Calculated properties

## tetragonal Ag₂CdTe₄V (I4̄2m)
PBEsol results
ΔEf: -0.1 eV per atom

## cubic Co₄ScTi (F4̄3m)
SevenNet-0 (machine-learned potential) results
ΔEf: -0.4 eV per atom

## monoclinic Nb₁₀PbSn (C2/m)
optB86b-vdW results
remark: doubtful: it includes the strain energy of another functional's geometry
ΔEf: 0.0 eV per atom

## MgRu2ZnGa2 (P-3m1)
r2SCAN results
ΔEf: -0.2 eV per atom